Calculated properties

DFT-r2SCAN predicts that Cu2 Ga1 Pd5 (Pbam) has an average atomic basin volume of palladium from Bader analysis of 15.7 Å3, an average atomic basin volume of copper from Bader analysis of 11.1 Å3 and an average atomic basin volume of gallium from Bader analysis of 10.9 Å3.

DFT-r2SCAN gives C2 Co1 Zr4 (Cmcm) a mean Bader charge on zirconium atoms of 1.56 e, a mean Bader charge on cobalt atoms of -1.98 e and a mean Bader charge on carbon atoms of -2.13 e.

DFT-r2SCAN gives Y2MgIr3Ge4 (P-4m2) a width of the hyperbolic region of 0.00 eV and a ⟨ε2^inter⟩ (800–2500 nm) of 35.

r2SCAN+rVV10 gives Ba2Au3GaSb4 (P-4m2) a Ba 5p orbital occupancy per atom of 6.0, an occupied Ba 5p band center relative to the Fermi level of -14.15 eV, an Au 5d orbital occupancy per atom of 9.7, an occupied Au 5d band center relative to the Fermi level of -5.01 eV, a Ga 4s orbital occupancy per atom of 1.5 and an occupied Ga 4s band center relative to the Fermi level of -5.93 eV.

DFT-r2SCAN predicts that Ga2 Pt1 Sc1 (Cmcm) (remark: metallic, and in good metals electrons carry most of the heat) has a bulk-to-shear modulus ratio of 2.22, a longitudinal speed of sound of 4.72 km/s, a shear-wave speed cs of 2.50 km/s, an average sound velocity of 2.80 km/s, a θD of 325 K and a κ_min of 0.82 W m⁻¹ K⁻¹.

r2SCAN+U gives monoclinic KCrF3 a bulk-to-shear modulus ratio of 2.80, a longitudinal speed of sound of 4.92 km/s, a shear-wave speed cs of 2.42 km/s, an average sound velocity of 2.72 km/s, a θD of 331 K and a κ_min of 0.91 W m⁻¹ K⁻¹.

r2SCAN+rVV10 gives Ag2 Ba1 S2 Si1 Te2 (C2) a formation energy of -0.81 eV per atom.

DFT-r2SCAN predicts that Ge1 Li1 Mg1 Na1 (F-43m) has a calculated band gap of 0.27 eV.